- Ruddlesden-Popper Ca4Hf3O10, (001) film at 0% biaxial strain, space group P21/c, the ideal Ruddlesden-Popper cell's axes a ≤ b, single domain at 0 K and fixed strain: PBEsol (remark: not checked against measurements; the Ruddlesden-Popper cell can't hold tilts that may lower it) lowest principal value of the static dielectric constant κ 21.8, middle eigenvalue of ε_static 25.8, static dielectric constant ε_s (largest principal component) 26.1
- perovskite-phase BaTiO3 with 1 zinc and 2 tantalum co-substituted for titanium in every 8 formula units, minimum-energy arrangement among those tried, cell and ions relaxed to zero stress, Cm, pseudocubic directions a ≤ b ≤ c, single-domain state, fixed cell, 0 K: PBEsol (remark: the same calculation in r2SCAN+rVV10 missed its lab check; the cell is polar, so this may be a frozen ferroelectric's response) lowest principal value of the static dielectric constant κ 54.0, middle eigenvalue of ε_static 74.3, static dielectric constant ε_s (largest principal component) 77.6
- Ruddlesden-Popper Sr4Ti3O10 supercell (2 f.u.) in which Ba replaces 4 of the Sr atoms, lowest arrangement found, stress-free, space group Fmm2, the ideal Ruddlesden-Popper cell's axes a ≤ b, single domain at 0 K and fixed strain: PBEsol (remark: the same calculation in r2SCAN+rVV10 missed its lab check; functionals disagree over twofold along one direction; functionals disagree on whether it's polar; the cell is polar, so this may be a frozen ferroelectric's response) lowest principal value of the static dielectric constant κ 46.9, middle eigenvalue of ε_static 162, static dielectric constant ε_s (largest principal component) 244
- perovskite SrTiO3 with 2 Na for Sr and 1 O vacancy in 8 formula units, lowest arrangement found, stress-free, space group Pm, pseudocubic axes a ≤ b ≤ c, single domain at 0 K and fixed strain: LDA (remark: the same calculation in r2SCAN+rVV10 missed its lab check; a very soft mode makes the permittivity uncertain along one axis; the cell is polar, so this may be a frozen ferroelectric's response; its symmetry isn't settled; omits the quantum motion that keeps real SrTiO3 non-polar) lowest principal value of the static dielectric constant κ 151, middle eigenvalue of ε_static 285, lower bound on the highest principal static permittivity 1800
- perovskite CaTiO3:Na,Nb (2 Na_Ca + 2 Nb_Ti per 8 f.u.), single quasirandom supercell, lattice fixed at its zero-stress parameters, P1 symmetry, a ≤ b ≤ c in pseudocubic notation, single-domain state at 0 K: r2SCAN+rVV10 with PBEsol's Born charges and ε∞ (remark: this method missed its lab check; the perovskite cell's tilts and polarity may come from its cation order; the cell is polar, so this may be a frozen ferroelectric's response; its force constants are noisier than usual; r2SCAN+rVV10 overestimates undoped CaTiO3's permittivity) lowest principal value of the static dielectric constant κ 69.7, middle eigenvalue of ε_static 156, static dielectric constant ε_s (largest principal component) 204
- perovskite SrZrO3:Zn,La (1 Zn_Zr + 2 La_Sr per 8 f.u.), most favorable arrangement found, cell and ions relaxed, space group P1, pseudo-cubic axes with a ≤ b ≤ c, monodomain fixed-strain response at 0 K: r2SCAN+rVV10 with PBEsol's Born charges and ε∞ (remark: this method missed its lab check; the cell is polar, so this may be a frozen ferroelectric's response) lowest principal value of the static dielectric constant κ 30.8, middle eigenvalue of ε_static 31.1, static dielectric constant ε_s (largest principal component) 34.9
- Ruddlesden-Popper Ca4Zr3O10, (001) film at +2% biaxial strain, space group Pc, the ideal Ruddlesden-Popper cell's axes a ≤ b, single domain at 0 K and fixed strain: PBEsol (remark: not checked against measurements; the Ruddlesden-Popper cell can't hold tilts that may lower it; the cell is polar, so this may be a frozen ferroelectric's response) lowest principal value of the static dielectric constant κ 22.9, middle eigenvalue of ε_static 33.9, static dielectric constant ε_s (largest principal component) 35.8
- rock-salt MgO with 2 Ti for Mg and 2 Mg vacancies in 16 formula units, lowest arrangement found, stress-free, space group C2/m, pseudocubic axes a ≤ b ≤ c, single domain at 0 K and fixed strain: PBEsol (remark: the same calculation in r2SCAN+rVV10 missed its lab check; r2SCAN+rVV10 misses the rise in permittivity seen in real (Be,Mg)O films) lowest principal value of the static dielectric constant κ 11.3, middle eigenvalue of ε_static 17.1, static dielectric constant ε_s (largest principal component) 21.3
- Ruddlesden-Popper Sr4Ti3O10 supercell (2 f.u.) in which Hf replaces 2 of the Ti atoms, lowest-energy arrangement found, stress-free, space group P21/c, axes of the ideal Ruddlesden-Popper cell with a ≤ b, single domain at 0 K, clamped strain: r2SCAN+rVV10 with PBEsol's Born charges and ε∞ (remark: this method missed its lab check; the Ruddlesden-Popper cell can't hold tilts that may lower it; a very soft mode makes the permittivity uncertain along one axis; functionals disagree over twofold along one direction; its symmetry isn't settled) lowest principal value of the static dielectric constant κ 26.1, middle eigenvalue of ε_static 570, static dielectric constant ε_s (largest principal component) 600
- rutile cell of 16 TiO2 formula units with 1 Ti replaced with Nd and 1 H inserted interstitially, energetically most favorable arrangement found, no external stress, P1 space group, axes of the rutile parent cell with a ≤ b, single-domain fixed-cell response at 0 K: PBEsol (remark: the same calculation in r2SCAN+rVV10 missed its lab check; the rutile cell is partly reconstructed; the rutile cell can't hold a distortion that may lower it; the cell is polar, so this may be a frozen ferroelectric's response; undoped rutile TiO2 comes out much too soft) lowest principal value of the static dielectric constant κ 109, middle eigenvalue of ε_static 175, static dielectric constant ε_s (largest principal component) 269
- perovskite BaZrO3 with 1 Mg for Zr and 1 W for Zr in 8 formula units, lowest arrangement found, stress-free, space group C2/m, pseudocubic axes a ≤ b ≤ c, single domain at 0 K and fixed strain: r2SCAN+rVV10 with PBEsol's Born charges and ε∞ (remark: this method missed its lab check; its symmetry isn't settled) lowest principal value of the static dielectric constant κ 44.0, middle eigenvalue of ε_static 106, static dielectric constant ε_s (largest principal component) 111
- anatase TiO2 with 1 Al for Ti and 1 V for Ti in 16 formula units, lowest arrangement found, stress-free, space group Pm, the ideal anatase cell's axes a ≤ b, single domain at 0 K and fixed strain: LDA (remark: the same calculation in r2SCAN+rVV10 missed its lab check; the cell is polar, so this may be a frozen ferroelectric's response) lowest principal value of the static dielectric constant κ 28.7, middle eigenvalue of ε_static 47.9, static dielectric constant ε_s (largest principal component) 52.6